DFT results

formula  symmetry  system  method  remark  result
CaV2TcO8  C2/m, No. 12  -  HSE06  -  volume 13.9 Å³ per atom
Ru3Rh  I4/mmm  -  r2SCAN  -  net magnetic moment 0.00 μB per atom
BaCu3PSe5  P-1, No. 2  -  r2SCAN  -  density 5.18 g/cm³; energy above competing phases 132 meV/atom; cohesive energy 3.54 eV/atom
Cs3OI  Pm-3m  -  r2SCAN  -  bulk modulus 17 GPa
TiTa2O7  C2/c  -  r2SCAN+rVV10  -  computed least direct gap 2.76 eV
Ba2HfNbTe6  P21/m, No. 11  -  r2SCAN  the magnetic order is undecided  net magnetic moment 0.10 μB per atom
Ir2OS3  R3m, No. 160  -  r2SCAN+rVV10  -  net magnetic moment 0.00 μB per atom
Fe2ScSbS5  P21/m, No. 11  -  HSE06+D3  -  computed band gap 1.63 eV
Tb2CuO4  Cmce, No. 64  -  the RPA on the spins' coupling (on r2SCAN+U's orbitals)  -  lead of parallel spins by the RPA -184 meV per magnetic atom; coupling across one anion by the RPA -46.1 meV
In3Te4Br  Pna21  -  HSE06, with r2SCAN's spin-orbit correction  -  computed band gap in the cell 1.61 eV
Zr2Mn5Sn3  I4/mmm, No. 139  -  r2SCAN  -  volume 19.1 Å³ per atom
Ga7B3  R-3, No. 148  -  r2SCAN  -  volume 16.3 Å³ per atom
BiSb2Se5  C2/m, No. 12  -  r2SCAN+rVV10  -  volume 28.2 Å³ per atom
TlYNbO2  Cm, No. 8  -  r2SCAN  -  computed band gap 0.00 eV
K2Ti5Se8  Pm, No. 6  double counting: fixed, bands: r2scan, kelvin: 600  r2SCAN+DMFT at 600 K with a fixed double counting, paramagnetic  -  paramagnet's gap by DMFT 0.0 eV; paramagnet's largest lasting local moment along one axis by DMFT 0.82 μB; largest instantaneous local moment along one axis by DMFT 1.65 μB
BaCuCdAlSe4  I-4  -  r2SCAN+rVV10  -  volume 25.3 Å³ per atom